With HSE06+SOC, we obtain for Cu₂AuSbS₄ in I-42m, no. 121 a σ/τ at zero doping and T = 300 K of 0.0024 ×10¹⁸ per Ω m s, a σ/τ at zero doping and T = 600 K of 0.15 ×10¹⁸ per Ω m s and a σ/τ at zero doping and T = 900 K of 0.74 ×10¹⁸ per Ω m s.

With r²SCAN+SOC, we obtain for orpiment (As2S3) in P21/c a S (undoped, highest-σ direction, 900 K) of 623 μV K⁻¹, an intrinsic S at T = 900 K along the principal axis with the second-largest σ of -210 μV K⁻¹ and a S (undoped, third-best conducting axis, 900 K) of -607 μV K⁻¹.

Calculations on Mg3VN3 in Cmcm with r²SCAN shifted to the HSE06 gap yield a direct-transition absorption coefficient α(589 nm) of 35 per μm.

Calculations on the point defect Mn_Mg in MgHgTe₂ in I-42d, no. 122 (in the growth that favours it most) with r²SCAN+rVV10 with HSE06 band edges yield a ΔEf(q = +2) with the Fermi energy at the VBM of 0.43 eV, a ΔEf(q = +1) with the Fermi energy at the VBM of 0.00 eV and a ΔEf(q = 0) with the Fermi energy at the VBM of 0.04 eV.

With r²SCAN+rVV10, we obtain for Sr6PtP2N in P21/c a calculated band gap Eg of 0.36 eV.

Calculations on BaNi₂Rh in Pmmn, no. 59 with r²SCAN yield a visible light transmittance of a 10 nm film of 27 %.

Calculations on Ni on InP(110) with r²SCAN yield an interface energy per unit area of -0.37 J m⁻².

Calculations on La₆CoAu₂N in P2₁/c, no. 14 with r²SCAN yield a gold electric field gradient (Vzz) of -13.9 ×10²¹ V/m² and an asymmetry parameter η of the Au EFG tensor of 0.85.